Relaxed structures from a DFT study of Be on C's site next to O on C's site in C (Fd-3m)

They can include metastable forms and reference structures, such as a clean host or a free molecule. Learned potentials proposed many of the starting structures, and made any amorphous part.

A periodic cell (BeC254O), relaxed in DD-r2SCAN (17.3% exact exchange):
256
Lattice="-7.0913 7.0913 7.0913 7.0913 -7.0913 7.0913 7.0913 7.0913 -7.0913" pbc="T T T"
C 6.205 6.201 -6.19
C 7.078 5.301 -5.297
C 4.429 6.202 -4.429
C 7.905 6.155 -4.381
C 6.205 7.963 -4.428
C 5.312 5.314 -3.541
C 8.844 5.314 -3.541
C 7.078 7.071 -3.528
C 6.203 2.656 -2.658
C 9.748 2.661 -2.659
C 4.428 4.431 -2.657
C 4.43 7.974 -2.658
C 7.978 4.422 -2.649
C 6.187 6.207 -2.642
C 3.546 1.777 -1.774
C 7.09 1.771 -1.771
C 10.634 1.773 -1.774
C 5.317 3.545 -1.772
C 8.86 3.54 -1.767
C 3.543 5.319 -1.772
C 7.087 5.316 -1.768
C 1.772 7.092 -1.773
C 5.309 7.088 -1.763
C 3.545 8.863 -1.774
C 9.748 0.887 -0.886
C 4.433 2.658 -0.885
C 7.977 2.656 -0.883
C 11.52 2.661 -0.888
C 2.658 4.435 -0.886
C 6.203 4.431 -0.883
C 9.748 4.433 -0.887
C 0.885 6.206 -0.886
C 4.426 6.206 -0.88
C 7.976 6.205 -0.886
C 2.658 7.977 -0.886
C 6.203 7.977 -0.884
C 0.886 9.748 -0.887
C 4.432 9.748 -0.887
C 2.656 11.506 -0.903
C 7.09 -0.001 0.001
C 10.633 0 0
C 1.807 1.823 -0.049
C 5.318 1.77 0.003
C 8.862 1.771 0.002
C 12.402 1.772 0.001
C 3.546 3.547 -0.003
C 7.09 3.544 0.002
C 10.634 3.547 0
C -0.001 3.553 0.001
C 1.772 5.321 0
C 5.315 5.318 0.002
C 0.001 7.093 0.002
C 3.542 7.091 0.003
C 7.09 7.09 0
C 1.772 8.864 0.001
C 5.318 8.863 0.001
C 0.001 10.636 0.003
C 3.547 10.633 -0.002
O 0.817 0.955 0.818
C 6.204 -0.887 0.886
C 9.748 -0.886 0.888
C 4.431 0.885 0.888
C 7.976 0.886 0.888
C 11.518 0.886 0.887
C 2.662 2.658 0.901
C 6.206 2.66 0.888
C 9.748 2.659 0.887
C 0.886 4.436 0.887
C 4.432 4.433 0.89
C 7.977 4.433 0.887
C -0.888 6.206 0.887
C 2.657 6.206 0.888
C 6.204 6.205 0.887
C 0.886 7.978 0.888
C 4.43 7.978 0.888
C -0.889 9.748 0.888
C 2.658 9.75 0.886
C 0.887 11.523 0.888
C 7.09 -1.773 1.773
C 10.635 -1.772 1.774
Be 1.789 -0.018 1.791
C 5.316 0 1.773
C 8.862 0 1.774
C 12.405 0 1.773
C -0.051 1.823 1.809
C 3.562 1.785 1.794
C 7.09 1.773 1.774
C 10.633 1.773 1.773
C 1.771 3.549 1.773
C 8.862 3.546 1.773
C 5.327 3.554 1.776
C -0.001 5.321 1.773
C 3.544 5.319 1.774
C 7.093 5.321 1.773
C -1.774 7.092 1.773
C 1.772 7.092 1.774
C 5.317 7.091 1.773
C -0.001 8.864 1.774
C 3.544 8.865 1.773
C 1.772 10.639 1.773
C 2.654 -2.653 2.655
C 6.202 -2.659 2.659
C 9.749 -2.659 2.66
C 4.424 -0.882 2.655
C 7.975 -0.886 2.66
C 6.204 0.887 2.66
C 9.748 0.885 2.659
C 2.708 0.958 2.71
C 0.899 2.658 2.663
C 4.448 2.676 2.658
C 7.977 2.659 2.659
C 11.519 2.66 2.66
C -0.888 4.435 2.66
C 2.661 4.434 2.662
C 6.209 4.437 2.659
C 0.887 6.206 2.659
C 4.431 6.206 2.66
C -0.887 7.977 2.659
C 2.658 7.979 2.66
C 0.885 9.75 2.66
C -0.904 11.506 2.658
C 3.541 -3.542 3.542
C 7.09 -3.544 3.544
C 10.635 -3.547 3.545
C 5.313 -1.769 3.542
C 8.863 -1.771 3.545
C 7.09 0 3.546
C 10.635 0 3.546
C -1.775 1.777 3.547
C 5.322 1.776 3.548
C 8.863 1.77 3.544
C -0.005 3.547 3.547
C 7.091 3.547 3.547
C 10.635 3.545 3.545
C -1.773 5.319 3.545
C 1.772 5.319 3.546
C 5.318 5.32 3.545
C 0.001 7.091 3.544
C 3.543 7.091 3.545
C 7.09 7.091 3.544
C -1.776 8.863 3.547
C 1.771 8.865 3.546
C 5.316 8.865 3.544
C -0.004 10.633 3.548
C 3.549 0.019 3.551
C 1.792 1.785 3.564
C 3.548 3.551 3.55
C 6.201 -4.43 4.43
C 4.427 -2.656 4.429
C 7.975 -2.656 4.43
C 2.654 -0.882 4.426
C 6.202 -0.885 4.432
C 9.749 -0.886 4.433
C 0.887 0.885 4.433
C 4.441 0.885 4.442
C 7.976 0.886 4.432
C -0.886 2.658 4.434
C 2.656 2.676 4.449
C 6.206 2.66 4.434
C 9.748 2.654 4.427
C -2.659 4.431 4.429
C 0.889 4.433 4.434
C 4.432 4.435 4.434
C 7.98 4.431 4.432
C -4.431 6.202 4.431
C -0.882 6.206 4.427
C 2.658 6.206 4.433
C 6.203 6.205 4.429
C -2.659 7.974 4.432
C 0.886 7.978 4.432
C 4.428 7.979 4.43
C 5.315 -3.543 5.317
C 8.867 -3.538 5.311
C 3.541 -1.769 5.315
C 7.09 -1.771 5.318
C 1.772 0 5.317
C 5.323 0.003 5.324
C 0.001 1.77 5.319
C 3.547 1.776 5.323
C 7.092 1.773 5.32
C -1.773 3.545 5.319
C 5.318 3.546 5.32
C 8.866 3.536 5.311
C 1.775 3.554 5.328
C -3.543 5.314 5.314
C 0 5.318 5.317
C 3.543 5.32 5.32
C 7.086 5.317 5.318
C -1.764 7.088 5.311
C 1.771 7.091 5.319
C 5.309 7.087 5.311
C 7.974 -4.422 6.195
C 6.201 -2.657 6.203
C 4.43 -0.885 6.204
C 2.658 0.887 6.205
C 6.207 0.886 6.208
C 0.886 2.66 6.207
C 4.432 2.66 6.208
C -0.885 4.431 6.205
C 2.657 4.437 6.211
C 6.205 4.43 6.207
C -6.192 6.201 6.207
C -2.644 6.207 6.189
C 0.886 6.205 6.205
C 4.428 6.205 6.205
C -4.43 7.963 6.207
C -0.886 7.977 6.204
C 6.193 7.981 6.195
C 7.04 7.056 7.042
C 1.771 -1.773 7.091
C 5.316 -1.771 7.091
C 3.544 0 7.091
C 1.772 1.773 7.092
C 5.318 1.773 7.093
C 0 3.544 7.092
C 3.545 3.547 7.093
C -5.299 5.301 7.08
C -1.77 5.316 7.089
C 1.772 5.321 7.094
C 5.316 5.317 7.088
C -3.529 7.071 7.08
C -4.383 6.155 7.907
C 6.193 -4.422 7.975
C 4.428 -2.656 7.976
C 2.658 -0.886 7.977
C 0.886 0.886 7.978
C 4.43 0.886 7.978
C -0.885 2.656 7.979
C 2.658 2.659 7.979
C -2.651 4.422 7.98
C 0.885 4.433 7.979
C 4.43 4.431 7.981
C -3.542 5.314 8.846
C 5.309 -3.538 8.868
C 3.543 -1.771 8.864
C 1.772 0 8.864
C 0.001 1.771 8.863
C 3.542 1.77 8.865
C -1.769 3.54 8.862
C 1.772 3.546 8.864
C 5.309 3.536 8.868
C 0.887 -0.886 9.75
C -0.888 0.887 9.75
C 2.657 0.885 9.749
C -2.661 2.661 9.75
C 0.885 2.659 9.75
C 2.658 -2.659 9.75
C 4.431 -0.886 9.75
C 4.426 2.654 9.75
C 1.772 -1.772 10.637
C 3.544 0 10.637
C 1.772 1.773 10.635
C 0.886 0.886 11.52
C 2.658 2.66 11.521
C 1.771 0 12.407
C -0.001 1.772 12.403

A periodic cell (BeC254O, charge -1, net moment 1 μB), relaxed in DD-r2SCAN (17.3% exact exchange):
256
Lattice="-7.0913 7.0913 7.0913 7.0913 -7.0913 7.0913 7.0913 7.0913 -7.0913" pbc="T T T"
C 4.436 6.204 -4.434
C 7.905 6.161 -4.394
C 3.541 3.544 -3.542
C 5.314 5.315 -3.544
C 8.842 5.319 -3.548
C 3.549 7.091 -3.549
C 7.083 7.074 -3.537
C 2.655 2.66 -2.655
C 6.202 2.658 -2.657
C 9.749 2.662 -2.659
C 4.429 4.432 -2.658
C 7.978 4.425 -2.653
C 2.66 6.206 -2.66
C 4.438 7.976 -2.664
C 6.19 6.21 -2.647
C 3.533 1.776 -1.759
C 7.089 1.773 -1.77
C 10.635 1.773 -1.774
C 5.317 3.546 -1.771
C 8.861 3.542 -1.769
C 1.773 3.553 -1.772
C 3.545 5.322 -1.772
C 7.089 5.319 -1.771
C 1.774 7.093 -1.774
C 5.312 7.09 -1.767
C 3.55 8.863 -1.778
C 2.642 0.879 -0.859
C 6.204 0.887 -0.885
C 9.75 0.887 -0.885
C 0.884 2.674 -0.882
C 4.431 2.662 -0.881
C 7.978 2.658 -0.883
C 2.662 4.44 -0.884
C 6.205 4.434 -0.885
C 0.886 6.208 -0.886
C 4.429 6.209 -0.882
C 2.661 7.978 -0.888
C 2.653 11.505 -0.903
C 7.09 0.001 0.002
C 5.317 1.772 0.004
C 8.863 1.772 0.002
C 12.416 1.763 0.002
C 1.795 1.852 0.019
C 7.092 3.546 0.001
C -0.001 3.56 0.001
C 3.558 3.564 0.005
C 1.774 5.326 0.001
C 5.321 5.324 0.002
C 0.001 7.094 0.003
C 3.544 7.094 0.002
C 1.773 8.864 -0.001
C -0.001 10.632 0
C 3.546 10.633 -0.004
C 1.783 12.391 -0.018
C 6.202 -0.886 0.888
C 9.749 -0.886 0.889
C 4.429 0.888 0.891
C 7.977 0.885 0.887
C 11.527 0.883 0.885
C -0.884 2.674 0.886
C 2.687 2.696 0.901
C 6.206 2.661 0.887
C 9.752 2.659 0.886
C 0.889 4.445 0.89
C 4.441 4.444 0.889
C 7.979 4.433 0.886
C -0.888 6.208 0.888
C 2.659 6.211 0.888
C 6.207 6.209 0.886
C 0.886 7.979 0.887
C 4.432 7.98 0.887
C 2.658 9.751 0.886
C 0.884 11.521 0.886
O 0.959 1.15 0.96
C 7.089 -1.773 1.775
Be 1.773 0.024 1.775
C 5.314 0.001 1.774
C 8.864 -0.001 1.773
C 12.419 -0.004 1.76
C 3.565 1.793 1.798
C 7.091 1.771 1.771
C 10.64 1.771 1.771
C 0.017 1.852 1.797
C 8.865 3.545 1.771
C -1.774 3.553 1.774
C 1.782 3.57 1.783
C 5.33 3.557 1.776
C -0.001 5.326 1.775
C 3.548 5.327 1.774
C 7.095 5.322 1.773
C -1.776 7.093 1.775
C 1.771 7.095 1.773
C 5.319 7.094 1.773
C -0.003 8.864 1.775
C 3.544 8.866 1.772
C 1.77 10.639 1.771
C -0.019 12.391 1.784
C -0.861 0.879 2.644
C 2.652 -2.651 2.653
C 6.202 -2.659 2.661
C 9.748 -2.66 2.662
C 4.423 -0.88 2.656
C 7.976 -0.886 2.66
C 6.204 0.886 2.659
C 9.752 0.884 2.657
C 2.721 0.957 2.723
C -2.656 2.66 2.656
C 0.9 2.696 2.689
C 4.451 2.679 2.659
C 7.978 2.654 2.654
C -0.886 4.44 2.663
C 2.665 4.446 2.667
C 6.211 4.436 2.656
C -2.662 6.206 2.662
C 0.886 6.211 2.661
C 4.431 6.209 2.658
C -0.89 7.978 2.662
C 2.656 7.98 2.657
C 0.884 9.751 2.66
C -0.904 11.505 2.655
C 3.54 -3.54 3.542
C 7.089 -3.546 3.549
C 5.313 -1.769 3.543
C 8.863 -1.772 3.546
C 7.09 0 3.545
C -1.761 1.776 3.535
C 5.324 1.775 3.549
C 8.866 1.768 3.541
C -3.544 3.544 3.543
C 7.093 3.538 3.538
C -1.774 5.322 3.546
C 5.318 5.319 3.541
C 8.863 5.316 3.545
C 0 7.094 3.546
C 3.539 7.094 3.541
C 7.089 7.09 3.545
C 1.771 8.866 3.546
C 5.315 8.864 3.546
C -0.006 10.633 3.547
C 3.554 0.023 3.556
C 1.796 1.793 3.567
C 0.003 3.564 3.56
C 3.55 3.554 3.552
C 1.773 5.327 3.55
C -3.551 7.091 3.551
C -1.78 8.863 3.551
C 6.204 -4.434 4.437
C 4.428 -2.656 4.43
C 7.976 -2.656 4.433
C 2.654 -0.88 4.424
C 6.203 -0.885 4.432
C 0.889 0.888 4.431
C 4.445 0.884 4.446
C 7.978 0.885 4.43
C -0.882 2.662 4.433
C 6.207 2.656 4.431
C 9.752 2.652 4.425
C -2.659 4.432 4.43
C 0.887 4.444 4.443
C 4.432 4.434 4.434
C 7.977 4.415 4.417
C -4.436 6.204 4.437
C -0.884 6.209 4.43
C 2.656 6.209 4.433
C 6.2 6.198 4.422
C -2.666 7.976 4.44
C 0.885 7.98 4.433
C 4.42 7.976 4.422
C 2.658 2.679 4.453
C 5.317 -3.544 5.319
C 3.541 -1.769 5.314
C 7.09 -1.769 5.318
C 1.772 0.001 5.316
C 5.325 0.003 5.326
C 0.002 1.772 5.318
C 3.547 1.775 5.325
C 7.093 1.771 5.319
C -1.772 3.546 5.318
C 5.316 3.539 5.318
C 8.867 3.532 5.306
C 1.774 3.557 5.332
C -3.546 5.315 5.316
C 0 5.324 5.323
C 3.54 5.319 5.319
C 7.089 5.288 5.293
C -1.768 7.09 5.314
C 1.771 7.094 5.32
C 5.295 7.088 5.297
C 4.436 -4.434 6.206
C 2.659 -2.659 6.204
C 6.202 -2.653 6.204
C 0.886 -0.886 6.204
C 4.431 -0.885 6.205
C -0.887 0.887 6.206
C 2.657 0.886 6.206
C 6.208 0.885 6.209
C -2.658 2.658 6.203
C 0.885 2.661 6.208
C 4.429 2.656 6.209
C 7.978 2.655 6.202
C -0.886 4.434 6.206
C 2.654 4.436 6.213
C 6.199 4.417 6.2
C -2.649 6.21 6.192
C 0.885 6.209 6.209
C 4.421 6.198 6.202
C 7.965 6.169 6.186
C 6.19 7.951 6.191
C 6.936 6.91 6.938
C 3.547 -3.546 7.091
C 1.773 -1.773 7.09
C 5.316 -1.769 7.092
C 0.001 0.001 7.091
C 3.544 0 7.092
C -1.772 1.773 7.091
C 1.77 1.771 7.093
C 5.317 1.771 7.094
C -0.001 3.546 7.093
C 3.536 3.538 7.095
C -1.773 5.319 7.09
C 1.771 5.322 7.096
C 5.291 5.288 7.091
C -3.539 7.074 7.084
C 3.544 7.09 7.091
C -4.396 6.161 7.907
C 4.432 -2.656 7.978
C 2.658 -0.886 7.978
C 0.885 0.885 7.979
C 4.429 0.885 7.98
C -0.885 2.658 7.98
C 2.652 2.654 7.98
C 6.201 2.655 7.979
C -2.654 4.425 7.98
C 0.884 4.433 7.981
C 4.415 4.415 7.979
C 6.184 6.169 7.966
C -3.55 5.319 8.844
C 3.545 -1.772 8.865
C 1.772 -0.001 8.865
C 0 1.772 8.865
C 3.539 1.768 8.868
C -1.77 3.542 8.862
C 1.77 3.545 8.867
C 5.305 3.532 8.868
C 3.543 5.316 8.865
C 2.66 -2.66 9.749
C 0.887 -0.886 9.75
C -0.887 0.887 9.751
C 2.655 0.884 9.754
C -2.661 2.662 9.75
C 0.884 2.659 9.754
C 4.423 2.652 9.753
C 1.769 1.771 10.641
C 0.884 0.883 11.528
C 1.758 -0.004 12.421
C 0 1.763 12.418

A periodic cell (BeC254O, charge -2), relaxed in DD-r2SCAN (17.3% exact exchange):
256
Lattice="-7.0913 7.0913 7.0913 7.0913 -7.0913 7.0913 7.0913 7.0913 -7.0913" pbc="T T T"
C 6.206 6.205 -6.206
C 5.319 7.091 -5.32
C 4.434 6.206 -4.433
C 4.431 9.749 -4.43
C 5.321 5.316 -3.548
C 3.55 7.095 -3.545
C 5.317 8.863 -3.543
C 3.545 10.636 -3.544
C 2.659 2.659 -2.659
C 4.433 4.425 -2.667
C 7.983 4.432 -2.663
C 2.666 6.209 -2.663
C 6.206 6.204 -2.661
C 4.433 7.978 -2.658
C 2.659 9.751 -2.657
C 3.545 1.773 -1.773
C 1.779 3.548 -1.769
C 5.321 3.54 -1.779
C 8.881 3.547 -1.787
C 3.55 5.308 -1.784
C 7.094 5.316 -1.776
C 5.316 7.087 -1.774
C 3.543 8.862 -1.771
C 2.658 0.888 -0.886
C 6.207 0.888 -0.888
C 9.737 0.893 -0.877
C 0.901 2.657 -0.87
C 4.433 2.658 -0.888
C 7.986 2.658 -0.894
C 2.662 4.428 -0.888
C 6.206 4.424 -0.894
C 0.888 6.209 -0.883
C 4.428 6.182 -0.907
C 2.656 7.971 -0.894
C 6.197 7.977 -0.879
C 4.428 9.746 -0.876
C 2.659 11.517 -0.879
C 3.545 0.003 0
C 7.091 0.004 0
C 10.635 0.001 0
C 1.781 1.776 0.009
C 5.32 1.774 -0.002
C 8.859 1.772 0.004
C 0.003 3.548 0.008
C 3.548 3.544 0.001
C 7.097 3.544 -0.007
C 1.772 5.313 0.001
C 5.32 5.305 -0.014
C 3.55 7.058 -0.028
C 7.089 7.088 -0.003
C 1.75 8.866 -0.021
C 5.298 8.856 0.018
C 3.542 10.623 0.016
C 1.772 12.409 0
C 2.658 -0.881 0.886
C 6.209 -0.877 0.889
C 9.751 -0.884 0.888
C 0.886 0.888 0.887
C 4.433 0.89 0.887
C 7.976 0.892 0.89
C 11.524 0.888 0.885
C -0.888 2.659 0.888
C 2.663 2.658 0.892
C 6.207 2.66 0.884
C 9.751 2.661 0.887
C 0.883 4.428 0.891
C 4.432 4.429 0.884
C 7.979 4.431 0.885
C -0.892 6.209 0.895
C 2.653 6.19 0.882
C 6.196 6.189 0.871
C 4.396 7.946 0.873
C 0.878 7.971 0.884
C 2.655 9.7 0.883
C -0.886 9.751 0.888
C 0.893 11.517 0.888
C 3.408 8.696 1.636
C 3.546 -1.759 1.775
C 10.638 -1.772 1.773
C 7.112 -1.746 1.78
C 1.771 0.003 1.773
C 5.32 0.009 1.774
C 8.87 0.009 1.775
C -0.002 1.773 1.774
C 3.547 1.776 1.776
C 7.091 1.777 1.774
C 10.638 1.774 1.773
C 1.772 3.544 1.777
C 5.319 3.547 1.771
C 8.865 3.546 1.772
C -0.013 5.308 1.779
C 3.544 5.314 1.773
C 7.09 5.316 1.768
C -1.774 7.095 1.779
C 1.743 7.058 1.779
C 5.324 7.077 1.751
C 0 8.862 1.772
C -1.772 10.636 1.774
C 1.787 10.623 1.771
C 0.003 12.408 1.771
C 2.644 7.946 2.625
C 6.239 7.933 2.589
C 9.753 -2.657 2.66
C 2.666 -2.648 2.657
C 6.245 -2.607 2.672
C 0.887 -0.885 2.659
C 4.436 -0.871 2.665
C 7.991 -0.869 2.662
C -0.887 0.886 2.66
C 2.658 0.89 2.661
C 6.205 0.894 2.661
C 9.754 0.892 2.659
C 0.883 2.658 2.662
C 4.431 2.661 2.66
C 7.978 2.663 2.66
C -0.896 4.425 2.662
C 2.655 4.429 2.661
C 6.203 4.434 2.658
C -2.662 6.206 2.663
C 0.864 6.182 2.657
C 4.429 6.206 2.657
C 7.982 6.198 2.662
C -0.887 7.978 2.662
C -2.659 9.749 2.659
C 0.895 9.746 2.657
C -0.883 11.522 2.658
C 1.775 -1.768 3.546
C 8.877 -1.76 3.549
C 0 0 3.546
C 3.545 0.009 3.549
C 7.097 0.012 3.548
C 1.769 1.774 3.549
C 5.316 1.779 3.545
C 8.865 1.777 3.546
C 3.542 3.547 3.548
C 7.089 3.549 3.544
C -1.777 5.316 3.549
C 1.757 5.305 3.549
C 5.314 5.322 3.543
C -3.548 7.091 3.548
C -0.002 7.087 3.545
C 7.085 7.093 3.525
C -1.772 8.863 3.546
C 1.789 8.856 3.527
C 0.006 10.634 3.542
C 3.577 -3.453 3.573
C 7.112 -3.523 3.572
C 5.332 -1.739 3.56
C -0.008 3.54 3.55
C 3.523 7.077 3.552
C 7.998 -2.639 4.433
C 2.66 -0.877 4.438
C 6.213 -0.867 4.441
C 0.883 0.888 4.436
C 4.432 0.894 4.434
C 7.978 0.892 4.431
C -0.892 2.657 4.437
C 2.655 2.66 4.436
C 6.2 2.662 4.428
C -2.662 4.431 4.437
C 0.877 4.424 4.435
C 4.429 4.434 4.432
C 7.976 4.434 4.432
C -4.435 6.205 4.434
C -0.889 6.204 4.435
C 2.642 6.189 4.424
C 6.197 6.214 4.426
C -2.66 7.977 4.433
C 0.892 7.977 4.426
C -0.883 9.748 4.429
C 2.692 9.744 4.408
C 6.273 -4.363 4.502
C 4.443 -2.607 4.473
C 4.36 7.933 4.468
C 7.103 -5.294 5.332
C 5.343 -3.523 5.341
C 7.097 -1.762 5.326
C 3.551 -1.746 5.34
C 1.772 0.004 5.32
C 5.319 0.012 5.325
C 8.865 0.002 5.316
C -0.007 1.771 5.325
C 3.545 1.777 5.32
C 7.082 1.778 5.311
C -1.778 3.542 5.326
C 1.764 3.544 5.325
C 5.316 3.549 5.318
C 8.86 3.545 5.319
C -3.549 5.316 5.323
C -0.005 5.316 5.323
C 3.539 5.316 5.319
C 7.086 5.324 5.314
C -1.774 7.091 5.32
C 1.769 7.088 5.318
C 5.296 7.093 5.314
C 3.54 8.848 5.323
C 0.005 8.862 5.313
C 6.2 -6.198 6.197
C 4.436 -4.429 6.203
C 2.664 -2.654 6.206
C 6.204 -2.639 6.227
C 0.886 -0.886 6.204
C 4.433 -0.869 6.22
C 2.661 0.892 6.205
C 6.202 0.892 6.207
C 0.877 2.658 6.215
C 4.431 2.663 6.207
C 7.962 2.655 6.191
C -0.892 4.432 6.212
C 2.656 4.431 6.207
C 6.203 4.434 6.205
C -2.661 6.207 6.208
C 0.883 6.205 6.206
C 4.433 6.198 6.211
C 7.087 -7.087 7.087
C 5.318 -5.317 7.088
C 3.549 -3.545 7.091
C 1.773 -1.772 7.091
C 5.32 -1.76 7.106
C 3.546 0.009 7.098
C 7.087 0.002 7.094
C 1.776 1.772 7.088
C 5.317 1.777 7.094
C -0.016 3.547 7.109
C 3.544 3.546 7.094
C 7.09 3.545 7.088
C -1.774 5.324 7.095
C 1.771 5.319 7.093
C 5.315 5.315 7.095
C 4.431 -2.657 7.981
C 2.659 -0.884 7.98
C 0.894 0.893 7.966
C 4.43 0.892 7.983
C -0.912 2.652 8.012
C 2.658 2.661 7.979
C -2.663 4.444 7.986
C 0.886 4.437 7.984
C 4.433 4.431 7.981
C 5.314 -3.549 8.867
C 3.545 -1.772 8.867
C 1.771 0.001 8.864
C 0.002 1.757 8.86
C 3.544 1.774 8.867
C 1.771 3.546 8.869
C -1.747 3.638 8.897
C 2.661 -2.661 9.753
C 2.656 0.888 9.752
C 0.883 2.662 9.756
O -2.507 3.006 9.905
C 1.775 -1.776 10.635
Be -1.782 1.803 10.629
C 1.768 1.775 10.638
C 3.547 3.543 10.634
C 0.877 0.893 11.521
C 1.767 0.004 12.407
C 0.883 -0.884 13.294
